First-principles data

We ran transition-state theory on r2SCAN+rVV10 on TaCl5 adsorbed on a full inhibitor layer of (dimethylamino)trimethylsilane (bound by SiMe3(NMe2) + H* → SiC3H9* + C2H7N; 2.8 per nm²) on a-SiO2 with a surface OH coverage of 4.1 per nm² (supercell area of 1.45 nm²) (remark: not checked against measurements; one patch of a glass that a learned potential made; the slab has a lower form; with estimated vibrations) and found that its base-10 logarithm of the rate constant for desorption of the intact molecule in s⁻¹ at 250 °C is 13.0.
We ran transition-state theory on optB88-vdW//r2SCAN+rVV10 on tricarbonyl(2,3-dimethylbutadiene)ruthenium adsorbed on a full inhibitor layer of 3-hexyne (bound by hexyne → C6H9* + ½ H2; 3.2 per nm²), less one molecule per cell, on clean Ru(0001) (supercell area of 1.57 nm²) (remark: not checked against measurements; the adsorbed precursor has a lower state, perhaps behind a barrier; with estimated vibrations) and found that its base-10 logarithm of the rate constant for desorption of the intact molecule in s⁻¹ at 150 °C is 11.7.